Sr3GeSe (P3m1); MACE-MPA-0 (machine-learned potential); elastic constant C11: 41.06 GPa; elastic constant C12: 28.32 GPa; elastic constant C13: 5.51 GPa; elastic constant C33: 22.90 GPa; elastic constant C44: -35.17 GPa
Zn2RuTa (Fm-3m); DFT (PBEsol) (remark: doubtful: the cell is unstable against strain in DFT); elastic constant C11: 174.2 GPa; elastic constant C12: 220.4 GPa; elastic constant C44: 150.4 GPa
AlCo2VO6 (R3); MACE-MPA-0 (machine-learned potential); elastic constant C11: 10.20 GPa; elastic constant C12: 358.7 GPa; elastic constant C13: 111.9 GPa; elastic constant C33: 255.3 GPa; elastic constant C44: -71.45 GPa
Ba2SiMnS6 (P-3m1); MACE-MPA-0 (machine-learned potential); elastic constant C11: 86.65 GPa; elastic constant C12: 36.70 GPa; elastic constant C13: 24.89 GPa; elastic constant C33: 92.87 GPa; elastic constant C44: -3.07 GPa
Sn3Si3C4Ge2 (P3m1); PET-MAD-S 1.6 (machine-learned potential); elastic constant C11: 186.8 GPa; elastic constant C12: 76.07 GPa; elastic constant C13: 48.43 GPa; elastic constant C33: 174.5 GPa; elastic constant C44: -20.27 GPa
Bi2IrAlO6 (P4/mmm); MACE-MPA-0 (machine-learned potential) (remark: doubtful: the cell is unstable against strain in DFT); elastic constant C11: 277.0 GPa; elastic constant C12: 161.3 GPa; elastic constant C13: 122.0 GPa; elastic constant C33: 297.5 GPa; elastic constant C44: -245.3 GPa
Na2HCl (P4/mbm); PET-OMAD-S (machine-learned potential); elastic constant C11: 59.66 GPa; elastic constant C12: 4.00 GPa; elastic constant C13: -1.53 GPa; elastic constant C33: 88.11 GPa; elastic constant C44: -1.24 GPa
W (Fm-3m); GFN1-xTB (tight binding) (remark: doubtful: the cell is unstable against strain in DFT); elastic constant C11: 282.9 GPa; elastic constant C12: 287.4 GPa; elastic constant C44: 80.72 GPa